{"compound": "Sn substituting for Ti at the (131) twin boundary in C54 TiSi2", "system": "most stable site, one solute atom per 0.73 nm², with a the shortest axis and c the longest", "method": "r2SCAN", "shortest Sn–Si interatomic distance involving the solute [Å]": 2.64, "shortest Sn–Ti interatomic distance involving the solute [Å]": 2.96, "Bader charge on the Sn solute atom [e]": 0.16, "Voronoi cell volume of the Sn solute [Å^3]": 16.4}